TM run on Co3Ga3Hf2Ni3Zr [Imm2] (remark: doubtful: it includes the strain energy of another functional's geometry) finished: energy of mixing from HfCoNiGa and ZrCoNiGa in the F-43m structure = -12.22 meV/atom